First-principles data

When HgAs2O6 in P-31m is calculated with r2SCAN, averaged at 300 K, over all directions, the mean hole mass is 1.05 mₑ.